| Compound | Symmetry | System | measured | Functional | Remark | E_form [eV atom⁻¹] |
|---|---|---|---|---|---|---|
| Ta5Cu4Ge4 | I4/m | - | - | DFT-r2SCAN | - | -0.28 |
| Sc4Li2Al3Ga | Amm2 | - | - | DFT-PBEsol | - | -0.29 |
| Ti4Pb2O9ClF | #8 | - | - | DFT (LDA) | - | -3.01 |
| PtHgCl6 | #12 | sheet, 1 layer | - | DFT (LDA) | doubtful: it includes the strain energy of another functional's geometry | -0.66 |
| Al3Ga4Ba | #123 | - | - | DFT-r2SCAN | - | -0.26 |
| tetragonal BiOCl | P4/nmm | - | formation enthalpy -1.27 eV/atom (298 K) | rSCAN | doubtful: it includes the strain energy of another functional's geometry | -1.41 |
| Ni2W3N | #213 | - | - | r2SCAN+rVV10 | - | -0.22 |
| NbCoNiAl | F-43m | - | - | PET-OMat-S (machine-learned potential) | - | -0.39 |
| Ga4Al2NP3As2 | #6 | - | - | PET-MAD-S 1.6 (machine-learned potential) | - | -0.48 |
| BiMg2Ba2SbH2 | #11 | - | - | MS-PBEl | - | -0.71 |
| LiCu3AgZn4 | Imm2 | - | - | SevenNet-0 (machine-learned potential) | - | -0.09 |
| Pd2La2Ge | #127 | - | - | vdW-DF3-opt1 | doubtful: it includes the strain energy of another functional's geometry | -0.82 |
| W2Te3S | #8 | - | - | rVV10 | - | -0.17 |
| HfZrTaTiO8 | P2 | - | - | DFT-r2SCAN | - | -3.48 |
| HfPdSi | Pnma | - | - | AM05 | doubtful: it includes the strain energy of another functional's geometry | -1.05 |
| Zr6B3N2 | #12 | - | - | DFT-r2SCAN | - | -1.09 |
| CrInS3 | #36 | - | - | r2SCAN+rVV10 | - | -0.91 |
| Lu4S5O3 | #8 | - | - | r2SCAN+D4 | - | -2.39 |
| NiFe2Mn | #139 | - | - | PET-OMat-S (machine-learned potential) | - | 0.00 |
| In7Ir2Ca | #139 | - | - | DFT-PBEsol | - | -0.25 |
| Y4ZnAl | P4/mmm | - | - | mBEEF | doubtful: it includes the strain energy of another functional's geometry | -0.27 |
| AuCuIr6Y8 | #139 | - | - | BEEF-vdW | - | -0.79 |
| RuPS | #14 | - | - | BLYP | doubtful: it includes the strain energy of another functional's geometry | -0.40 |
| Ag3Cs3AsP | #160 | - | - | r2SCAN+D3(BJ) | doubtful: it includes the strain energy of another functional's geometry | -0.40 |